Computed values

We ran r2SCAN on orthorhombic Ge1 Mo2 Nb4 Si3 in Amm2 and found that its bulk elastic modulus is 211 GPa.

When tetragonal Ba1 I2 Mg1 S2 Sr1 in I4mm is calculated with r2SCAN, the bulk elastic modulus is 35 GPa.

When orthorhombic S1 Se1 Te1 Zn3 in Imm2 is calculated with PET-OMat-S (machine-learned potential), the bulk elastic modulus is 54 GPa.

When monoclinic Co3 Hf2 Si4 in P2_1/c is calculated with PBEsol, the bulk elastic modulus is 206 GPa.